Computed values

According to DFT (r2SCAN), tetragonal ordered LiMg<sub>0.25</sub>Cd<sub>0.75</sub> (P-4m2, #115) has an electronic density of states at the Fermi level N(E<sub>F</sub>) of 0.34 per eV per atom.
According to DFT (r2SCAN), rhombohedral Ni<sub>9</sub>Sc<sub>2</sub>Sr (R-3m, #166) has an electronic density of states at the Fermi level N(E<sub>F</sub>) of 0.76 per eV per atom.
At the DFT (r2SCAN) level, tetragonal GaIn<sub>2</sub>Pt<sub>9</sub> (P4/mmm, #123) shows an electronic density of states at the Fermi level N(E<sub>F</sub>) of 0.73 per eV per atom.
According to DFT (r2SCAN), orthorhombic Be<sub>7</sub>Rh<sub>2</sub> (Cmcm, #63) has an electronic density of states at the Fermi level N(E<sub>F</sub>) of 0.31 per eV per atom.
According to r2SCAN+rVV10, tetragonal Ag<sub>2</sub>Cs<sub>3</sub>Br<sub>6</sub> (I4/mmm, #139) has an electronic density of states at the Fermi level N(E<sub>F</sub>) of 0.14 per eV per atom.
At the DFT (r2SCAN) level, rhombohedral AlHf<sub>2</sub>C (R-3m, #166) shows an electronic density of states at the Fermi level N(E<sub>F</sub>) of 0.24 per eV per atom.
At the DFT (r2SCAN) level, YCo2RuGa4 (R-3m) shows an electronic density of states at the Fermi level N(E<sub>F</sub>) of 0.41 per eV per atom.
At the DFT (r2SCAN) level, cubic AlTa<sub>6</sub>Si (Pm-3, #200) shows an electronic density of states at the Fermi level N(E<sub>F</sub>) of 1.28 per eV per atom.
According to DFT (r2SCAN), rhombohedral Fe<sub>3</sub>Te<sub>4</sub> (R-3, #148) has an electronic density of states at the Fermi level N(E<sub>F</sub>) of 0.42 per eV per atom.
At the DFT (r2SCAN) level, hexagonal SnHf<sub>2</sub>P (P6<sub>3</sub>/mmc, #194) shows an electronic density of states at the Fermi level N(E<sub>F</sub>) of 0.71 per eV per atom.
According to DFT (r2SCAN), tetragonal In<sub>4</sub>Pt<sub>4</sub>Pd<sub>5</sub> (I4/m, #87) has an electronic density of states at the Fermi level N(E<sub>F</sub>) of 0.39 per eV per atom.
At the DFT (r2SCAN) level, monoclinic PdNb<sub>2</sub>Si<sub>2</sub> (C2/m, #12) shows an electronic density of states at the Fermi level N(E<sub>F</sub>) of 0.20 per eV per atom.